Simulation summary

[PBEsol] AlGaNAs [P3m1, #156], +2% biaxial strain in the (0001) plane, other dimensions held: mean distance to the nearest neighbour = 2.078 Å, shortest distance from Ga to its first shell of neighbours = 2.163 Å, longest distance from Ga to its first shell of neighbours = 2.163 Å
[PBE] In6SSe2Te6, sheet: mean distance to the nearest neighbour = 2.830 Å, height between the outermost atoms = 6.969 Å, lattice constant a = 7.165 Å, mean distance from the In site to its 6 nearest neighbours = 2.964 Å
[PBEsol] FeCoN₂ [P4̄m2, #115], +2.4% biaxial strain in the (001) plane, other dimensions held: mean distance to the nearest neighbour = 1.836 Å, shortest distance from Fe to its first shell of neighbours = 1.827 Å, longest distance from Fe to its first shell of neighbours = 1.827 Å
[r2SCAN] TiMg [R3̄m, #166], on the lattice of MgHf: mean distance to the nearest neighbour = 3.054 Å, mean distance from the Ti site to its 12 nearest neighbours = 3.139 Å
[PBE] antifluorite Rb2Se [Fm-3m], +2.4% biaxial strain in the (110) plane, other dimensions held: mean distance to the nearest neighbour = 3.552 Å, shortest distance from Rb to its first shell of neighbours = 3.552 Å, longest distance from Rb to its first shell of neighbours = 3.594 Å
[PBEsol] Ti₂GaTlS₆ [Pmm2, #25], +1.6% biaxial strain in the (001) plane, other dimensions held (remark: doubtful): mean distance to the nearest neighbour = 2.336 Å, shortest distance from Ti to its first shell of neighbours = 2.128 Å, longest distance from Ti to its first shell of neighbours = 2.604 Å
[PBEsol] Ni₈CoFe₃ [Pmmm, #47], -3.6% biaxial strain in the (001) plane, other dimensions held: mean distance to the nearest neighbour = 2.381 Å, shortest distance from Co to its first shell of neighbours = 2.381 Å, longest distance from Co to its first shell of neighbours = 2.422 Å
[PBE] rutile GeO₂, +2.25% biaxial strain in the (001) plane, other dimensions held: mean distance to the nearest neighbour = 1.908 Å, shortest distance from Ge to its first shell of neighbours = 1.908 Å, longest distance from Ge to its first shell of neighbours = 2.008 Å
[PBEsol] WNbS₂Se₂, free-standing 2D crystal, -1.5% biaxial strain in its plane: mean distance to the nearest neighbour = 2.444 Å, height between the outermost atoms = 3.288 Å, shortest distance from W to its first shell of neighbours = 2.389 Å, longest distance from W to its first shell of neighbours = 2.531 Å
[PBEsol] WGe2 [I4/mmm], on the lattice of WSi2: mean distance to the nearest neighbour = 2.590 Å, mean distance from the Ge site to its 10 nearest neighbours = 2.616 Å
[PBE] RuCo [Cmme, #67], on the lattice of CoFe: mean distance to the nearest neighbour = 2.375 Å, mean distance from the Ru site to its 8 nearest neighbours = 2.495 Å
[PBE+D3(BJ)] LuOBiS₂ [P4/nmm, #129], on the lattice of LaOBiS2: mean distance to the nearest neighbour = 2.490 Å, mean distance from the Lu site to its 4 nearest neighbours = 2.260 Å
[PBEsol] β-Si3N4 [P63/m], +1% biaxial strain in the (0001) plane, other dimensions held: mean distance to the nearest neighbour = 1.748 Å, shortest distance from Si to its first shell of neighbours = 1.748 Å, longest distance from Si to its first shell of neighbours = 1.754 Å
[r2SCAN] ZnKF₃ [Pm3̄m, #221], on the lattice of KCdF3: mean distance to the nearest neighbour = 2.374 Å, mean distance from the Zn site to its 6 nearest neighbours = 2.193 Å
[r2SCAN] Bi₃SbTe₆, free-standing 2D crystal, +3.2% biaxial strain in its plane: mean distance to the nearest neighbour = 3.078 Å, height between the outermost atoms = 7.285 Å, shortest distance from Bi to its first shell of neighbours = 3.047 Å, longest distance from Bi to its first shell of neighbours = 3.359 Å
[LDA] paraelectric LiNbO3 [R-3c], +3% biaxial strain in the (0001) plane, other dimensions held: mean distance to the nearest neighbour = 2.001 Å, shortest distance from O to its first shell of neighbours = 1.988 Å, longest distance from O to its first shell of neighbours = 2.052 Å
[PBEsol] Zn₃Co₃As₂ [Pmm2, #25], on the lattice of Pt3Zn3As2: mean distance to the nearest neighbour = 2.472 Å, mean distance from the Co site to its 12 nearest neighbours = 2.793 Å
[PBEsol] NaSi₂N₃ [Cmc2₁, #36], +2.25% shear strain between [100] and [001]: mean distance to the nearest neighbour = 1.829 Å, shortest distance from Na to its first shell of neighbours = 2.401 Å, longest distance from Na to its first shell of neighbours = 2.594 Å
[PBEsol] Ti₃HfSi₃Ge [Pm, #6], +1.6% biaxial strain in the (010) plane, other dimensions held: mean distance to the nearest neighbour = 2.541 Å, shortest distance from Hf to its first shell of neighbours = 2.636 Å, longest distance from Hf to its first shell of neighbours = 2.958 Å
[PBE] NiSi [Pnma, #62], on the lattice of NiGe: mean distance to the nearest neighbour = 2.351 Å, mean distance from the Si site to its 6 nearest neighbours = 2.440 Å
[PBEsol] L12 Ag₃Mg, +1.5% biaxial strain in the (001) plane, other dimensions held: mean distance to the nearest neighbour = 2.906 Å, shortest distance from Mg to its first shell of neighbours = 2.906 Å, longest distance from Mg to its first shell of neighbours = 2.928 Å
[PBEsol] AsTe [Fm-3m], +1% biaxial strain in the (111) plane, other dimensions held: mean distance to the nearest neighbour = 2.938 Å, shortest distance from As to its first shell of neighbours = 2.938 Å, longest distance from As to its first shell of neighbours = 2.938 Å
[PBEsol] HgZnSTe [Pmm2, #25], +1.5% shear strain between [100] and [001]: mean distance to the nearest neighbour = 2.490 Å, shortest distance from S to its first shell of neighbours = 2.390 Å, longest distance from S to its first shell of neighbours = 2.575 Å
[PBE+D3(BJ)] VHfTaS6 [P3m1], +2% uniaxial strain along [1-100], other dimensions held: mean distance to the nearest neighbour = 2.456 Å, shortest distance from V to its first shell of neighbours = 2.388 Å, longest distance from V to its first shell of neighbours = 2.412 Å